- MoNiRu2 (P4/mmm), Au(Ru) defect, 1 out of 16: PET-OMat-S (machine-learned potential) substitutional energy 0.66 eV
- Sc3In2GaN6 (P-3m1), neutral O interstitial, 36-atom cell, from the pure elements: HSE06 (remark: doubtful: it includes the strain energy of another functional's geometry) defect formation enthalpy ΔHf 0.04 eV
- β-MoSi2 (P6222), Te(Si) defect, 1 out of 18: HSE06 (remark: doubtful: it includes the strain energy of another functional's geometry) substitutional energy 4.86 eV
- AgLaS2SrTe (Cmcm), neutral Va(Te) defect, relative to the pure elements, supercell of 36 atoms: vdW-DF-C09 (remark: doubtful: it includes the strain energy of another functional's geometry) defect formation enthalpy ΔHf 2.44 eV
- InPtSr (P213), (001) surface plane, d_slab = 7.0 Å: r2SCAN surface energy γ 0.79 J/m2
- Fe2MnNi2Pd (P4mm): PBEsol elastic stiffness coefficient c13 159.3 GPa, elastic stiffness coefficient c33 276.7 GPa, elastic stiffness coefficient c44 118.1 GPa, largest single-site spin moment (m_max) 3.369 μB, Hill-averaged Poisson ratio 0.298, longitudinal wave speed cL in a polycrystal 5.635 km/s
- Cd2MgS4Se2Zn3 (P1): HSE06 computed band gap Eg 2.75 eV
- Zr3MoSi2 (Pmc21): PBEsol+DMFT largest long-lived d-shell local moment in the paramagnetic state 0.095 μB, largest instantaneous d-shell magnetic moment 1.773 μB